Computed values

| crystal | symmetry | system | functional | remark | formation energy [eV] |
|---|---|---|---|---|---|
| NbW | P4/nmm | neutral W vacancy, 32-atom cell, W-rich | hybrid DFT (HSE06) | doubtful: it includes the strain energy of another functional's geometry | 4.14 |
| As$_{8}$Ga$_{9}$N | P31m | neutral arsenic vacancy (VAs) (site 3 of 3), 36-atom cell, from the pure elements | r2SCAN+D4 | - | 3.13 |